* F⁻ + RuFCl2⁺ ion-pair channel of gas-phase RuF2Cl2 under electron impact: ωB97M-V//ωB97X-D3(BJ) (remark: not checked against measurements; a ground state's spin is unsure) thermodynamic energy threshold E_thr at 0 K 9.76 eV
* dissociative electron attachment to gas-phase ZnBr2 yielding Br⁻ and ZnBr: CCSD(T)//ωB97X-D3(BJ) (remark: not checked against measurements) thermodynamic energy threshold E_thr at 0 K 0.64 eV
* ion-pair dissociation channel e⁻ + CF2ICF2I → CF2I⁻ + CF2I⁺ + e⁻ (gas phase), parent molecule: tetrafluoro-1,2-diiodoethane: r2SCAN-D4//ωB97X-D3(BJ) (remark: not checked against measurements) thermodynamic energy threshold E_thr at 0 K 9.13 eV
* SiF + O⁺ + 2e⁻ channel in the electron ionization of gas-phase SiOF: ωB97M-V//ωB97X-D3(BJ) (remark: not checked against measurements) thermodynamic energy threshold E_thr at 0 K 19.38 eV
* gas-phase dissociative ionization e⁻ + BH(OMe) → BH⁺ + OCH3 + 2 e⁻: B2GP-PLYP-D3(BJ)//ωB97X-D3(BJ) (remark: not checked against measurements) thermodynamic energy threshold E_thr at 0 K 14.72 eV
* gas-phase dissociative electron attachment e⁻ + MoCp2Cl → MoCp2 + Cl⁻: PBE0-D3(BJ)//ωB97X-D3(BJ) (remark: not checked against measurements) thermodynamic energy threshold E_thr at 0 K -0.06 eV
* Rh(PF3)⁺ formation from gas-phase RhH(PF3) (e⁻ + RhH(PF3) → Rh(PF3)⁺ + H + 2e⁻): CCSD(T)//ωB97X-D3(BJ) (remark: not checked against measurements) thermodynamic energy threshold E_thr at 0 K 10.74 eV
* Br⁻ + MoClBr2⁺ ion-pair channel of gas-phase MoClBr3 under electron impact: CCSD(T)//ωB97X-D3(BJ) (remark: not checked against measurements; some of this molecule's thresholds have a large triples correction) thermodynamic energy threshold E_thr at 0 K 8.27 eV
* gas-phase ion-pair formation e⁻ + SnF4(PMe3) → SnF3(PMe3)⁺ (as loosely held pieces) + F⁻ + e⁻: r2SCAN-D4//ωB97X-D3(BJ) (remark: not checked against measurements) thermodynamic energy threshold E_thr at 0 K 6.68 eV
* dissociative electron attachment to gas-phase CHFCl2 yielding H⁻ and CFCl2: CCSD(T)//ωB97X-D3(BJ) (remark: not checked against measurements) thermodynamic energy threshold E_thr at 0 K 3.43 eV
* gas-phase negative ion formation via e⁻ + CHFBrI → CHFI⁻ + Br: B2GP-PLYP-D3(BJ)//ωB97X-D3(BJ) (remark: not checked against measurements) thermodynamic energy threshold E_thr at 0 K 1.21 eV
* gas-phase dissociative ionization e⁻ + MeOH → CH2OH⁺ + H + 2 e⁻, parent molecule: methanol: ωB97M-V//ωB97X-D3(BJ) thermodynamic energy threshold E_thr at 0 K 11.52 eV